Simulation summary

amorphous InGaZnO4 with an unpassivated surface, etch step *Zn + *OH + HBr(g) → *Zn-Br + H2O(g) (HBr turning OH into H2O, with its Br going to Zn; once the site has reacted with 1 HBr), surface unit cell of 1.16 nm² / r2SCAN+rVV10 (remark: one patch of a glass that a learned potential made) / length of the newly formed Zn-Br bond in the product: 2.47 angstrom